Formula	Space group	Case	Functional	Remark	Result
monoclinic HfO2(010) between Mo(110) electrodes	-	O atom (bonded to 2 Hf at 2.02 to 2.07 Å and 1 Mo at 2.02 Å; 2.1 Å into the monoclinic HfO2(010) from the electrode's outer plane) in a stack	PBEsol ΔSCF on r2SCAN geometries	atoms' shifts narrowly missed their lab check; one small model of the interface; the shift's zero is unsure by a few tenths of an eV	O 1s BE shift (reference: mean peak position in monoclinic HfO₂(010), 3–5.5 Å from the metal) -0.79 eV; initial-state term of the O 1s XPS chemical shift, measured from the mean peak position in monoclinic HfO₂(010) at a distance of 3 to 5.5 Å from the metal -0.27 eV; final-state (screening) contribution to the O 1s binding energy shift with respect to the average in monoclinic HfO₂(010) at 3–5.5 Å from the metal -0.52 eV
low-density amorphous InGaZnO₄ (5.53 g/cm³)	-	O atom (neighbours Zn at 1.88 Å (which has 2 O), Zn at 1.89 Å (4 O), In at 2.14 Å (5 O); 3.3 Å from the defect) at an O vacancy (charge 0; the missing O was bonded to 2 In, 1 Ga and 1 Zn; nearest metals Zn at 1.5 Å, Ga at 1.6 Å, In at 2.3 Å, In at 2.6 Å and Zn at 3.8 Å)	LAK ΔSCF on r2SCAN geometries	not checked against measurements; a learned potential made the glass	O 1s core-level shift (CLS) from the mean O binding energy in the pristine film -0.42 eV
amorphous In-Ga-Zn-O (In:Ga:Zn = 1:1:2)	-	O atom (neighbours Ga at 1.85 Å (which has 4 O), In at 2.08 Å (5 O), In at 2.19 Å (4 O); 3.57 Å from the defect) at an O vacancy (charge 0; the missing O was bonded to 1 In, 1 Ga and 2 Zn; nearest metals Zn at 1.6 Å, In at 1.9 Å, Zn at 2.3 Å, Ga at 2.5 Å and Zn at 3.2 Å)	r2SCAN ΔSCF	not checked against measurements; a learned potential made the glass; it may ionize in a larger cell; includes a lasting rearrangement of the glass	O 1s core-level shift (CLS) from the mean O binding energy in the pristine film -0.23 eV
Si(100)-(2×1), with one Cl on each dimer atom	-	O atom (in C4H12HfO4; bonded to C and Hf; one of 2 alike) of reacted Hf(OMe)4 (turned into C4H12Cl2HfO4 (with Cl2 from the slab, on Si)), coverage 0.85 per nm²	r2SCAN ΔSCF on r2SCAN+rVV10 geometries	not checked against measurements; other products may be lower	O 1s core-electron binding energy shift (ΔCEBE) relative to O bonded to both C and Hf in gas-phase tetramethoxyhafnium -0.31 eV; initial-state part of the O 1s shift (relative to O bonded to C and Hf in gaseous Hf(OMe)4) 1.11 eV; final-state (screening) part of the O 1s shift (relative to O bonded to C and Hf in gaseous Hf(OMe)4) -1.42 eV
a-HfO₂/ML-MoS₂	-	O atom (bonded to 2 Hf at 1.94 to 1.99 Å with an angle of 110°; 0.0 Å from the defect's centre; 1.2 Å into the amorphous HfO2 from the interface) at an O dangling bond (backed by two Hf) (charge -1; 1.2 Å into the amorphous HfO2 from the interface) in a stack	PBEsol ΔSCF on HSE06+D3(BJ) geometries	atoms' shifts narrowly missed their lab check; one small model of the interface	O 1s binding energy shift relative to the average inside the defect-free amorphous HfO₂ -0.89 eV; initial-state term of the O 1s XPS chemical shift, measured from the mean peak position within the amorphous HfO₂ layer of the model without the defect -0.70 eV; final-state contribution to the O 1s core-level shift relative to the mean line inside defect-free amorphous HfO₂ -0.19 eV
amorphous In-Ga-Zn-O (In:Ga:Zn = 3:2:1)	-	O atom (neighbours Ga at 1.95 Å (which has 4 O), Ga at 1.98 Å (4 O), Zn at 2.00 Å (4 O), In at 2.06 Å (4 O); 2.88 Å from the defect) at an O vacancy holding one H (charge +1; as H on metal; the missing O was bonded to 2 In, 1 Ga and 1 Zn; nearest metals Ga at 1.9 Å, Zn at 2.5 Å, In at 2.7 Å, In at 3.1 Å and In at 3.6 Å)	HSE06 ΔSCF on r2SCAN geometries	not checked against measurements; a learned potential made the glass; without the cell's charged background, about 0.2 eV higher per unit of positive charge	O 1s core-level shift (CLS) from the mean O binding energy in the pristine film 1.63 eV
amorphous In-Ga-Zn-O (In:Ga:Zn = 5:1:6)	-	O atom (neighbours Zn at 1.94 Å (which has 4 O), Zn at 1.96 Å (4 O), Zn at 1.96 Å (4 O), In at 2.28 Å (6 O); 3.84 Å from the defect) at an O vacancy holding one H (charge +1; as H on metal; the missing O was bonded to 2 In and 2 Zn; nearest metals Zn at 2.0 Å, In at 2.2 Å, Zn at 2.2 Å, In at 2.3 Å and Ga at 3.7 Å)	HSE06 ΔSCF on r2SCAN geometries	not checked against measurements; a learned potential made the glass; without the cell's charged background, about 0.2 eV higher per unit of positive charge	O 1s core-level shift (CLS) from the mean O binding energy in the pristine film -0.16 eV
α-cristobalite SiO2(101) with 4.9 single silanols per nm²	-	O atom (in a molecule with no bond to the surface; bonded to C; accepting 2 H bonds from O) of intact adsorbed EtCOOH, coverage 0.61 per nm²	HSE06 ΔSCF on r2SCAN+rVV10 geometries	not checked against measurements	core-level O 1s binding-energy shift (relative to O bonded to C in gaseous EtCOOH) -0.09 eV
amorphous In-Ga-Zn-O (In:Ga:Zn = 2:3:1)	-	O atom (of a hydroxyl; neighbours Ga at 1.91 Å (which has 5 O), In at 2.16 Å (6 O); H at 0.979 Å; 0.98 Å from the defect) at interstitial H (charge +1; as a hydroxyl; nearest metals Ga at 2.4 Å, Ga at 2.7 Å, In at 2.7 Å, Zn at 2.8 Å and Ga at 2.9 Å)	r2SCAN ΔSCF	a learned potential made the glass; without the cell's charged background, about 0.2 eV higher per unit of positive charge	O 1s core-level shift (CLS) from the mean O binding energy in the pristine film 1.30 eV
amorphous In-Ga-Zn-O (In:Ga:Zn = 2:1:2)	-	O atom (neighbours Zn at 1.97 Å (which has 4 O), Zn at 2.03 Å (4 O), In at 2.20 Å (5 O), In at 2.23 Å (6 O); 2.71 Å from the defect) at interstitial H (charge -1; as H on metal; nearest metals In at 1.9 Å, In at 2.0 Å, Zn at 3.1 Å, Zn at 3.3 Å and Zn at 3.5 Å)	HSE06 ΔSCF on r2SCAN geometries	not checked against measurements; a learned potential made the glass; usually not the lowest form at this charge; includes a lasting rearrangement of the glass; without the cell's charged background, about 0.2 eV higher per unit of positive charge	O 1s core-level shift (CLS) from the mean O binding energy in the pristine film -0.38 eV
bare (101̄0) face of AlN	-	O atom (bonded to H and O, and to Al of the surface) of intact adsorbed H2O2, θ = 1.08 nm⁻²	PBEsol ΔSCF on r2SCAN+rVV10 geometries	not checked against measurements; at best metastable, as a reacted form is lower; less sure, as electrons probably drifted into a level that the hole pulls down	O 1s binding energy shift relative to the O atom bonded to H and O in gas-phase H₂O₂ -1.23 eV
amorphous In-Ga-Zn-O (In:Ga:Zn = 2:2:1)	-	O atom (of a hydroxyl; neighbours Ga at 1.83 Å (which has 4 O), In at 2.16 Å (6 O); H at 1.004 Å; 1.0 Å from the defect) at interstitial H (charge +1; as a hydroxyl; nearest metals Ga at 2.3 Å, Ga at 2.5 Å, Ga at 2.6 Å, In at 2.7 Å and In at 3.5 Å)	LAK ΔSCF on r2SCAN geometries	a learned potential made the glass; includes a lasting rearrangement of the glass; without the cell's charged background, about 0.2 eV higher per unit of positive charge	O 1s core-level shift (CLS) from the mean O binding energy in the pristine film 1.53 eV
SiO₂-on-silicon system with (001) substrate orientation	-	O atom (bonded to 1 B at 1.37 Å and 1 Si at 1.65 Å with an angle of 131°; bonded to the added B; 2.0 Å into the amorphous SiO2 from the interface) at a Si dangling bond (backed by three O) with B in place of the Si (charge 0; 3.3 Å into the amorphous SiO2 from the interface) in a stack	HSE06 ΔSCF	atoms' shifts narrowly missed their lab check; one small model of the interface	E_B(O 1s, with defect) − E_B(O 1s, same atom without defect) 0.34 eV
interface model of monoclinic HfO₂(001) on a-SiO₂	-	O atom (bonded to 2 Si at 1.64 to 1.65 Å and 1 Hf at 2.48 Å; 1.7 Å from the defect's centre; 0.7 Å into the amorphous SiO2 from the interface) at an O vacancy (charge +2; 0.2 Å into the monoclinic HfO2 from the interface) in a stack	HSE06 ΔSCF	atoms' shifts narrowly missed their lab check; one small model of the interface; includes a wider rearrangement of the stack; atoms move off their sites; the defect has rebonded away from its first site; not converged with the cell's size	E_B(O 1s, with defect) − E_B(O 1s, same atom without defect) 1.98 eV
amorphous Hf0.5Zr0.5O2 on amorphous SiO2	-	O atom (bonded to 2 Zr at 2.05 to 2.37 Å and 2 Hf at 2.17 to 2.30 Å; 5.6 Å into the amorphous Hf0.5Zr0.5O2 from the interface) in a stack	PBEsol ΔSCF on HSE06 geometries	atoms' shifts narrowly missed their lab check; one small model of the interface	ΔE_B(O 1s) referenced to the average line position inside the a-Hf₀.₅Zr₀.₅O₂ layer -0.01 eV; O 1s binding-energy shift in the initial-state approximation, referenced to the mean line inside the amorphous Hf₀.₅Zr₀.₅O₂ layer 0.02 eV; final-state part of the O 1s CLS (vs. a-Hf₀.₅Zr₀.₅O₂ interior mean) -0.03 eV
wurtzite ZnO	P63mc	Sn on Zn's site next to a vacancy of Zn, charge 0, atom: O with 1 Sn at 1.93 Å and 2 Zn at 1.95 Å, 1.9 Å from the defect	r2SCAN ΔSCF	such values missed their lab check	O 1s core-level shift (CLS) referenced to the ideal bulk crystal 0.12 eV; O 1s BE shift due to initial-state effects, relative to the perfect lattice 0.09 eV; final-state contribution to the O 1s core-level shift relative to the perfect crystal 0.03 eV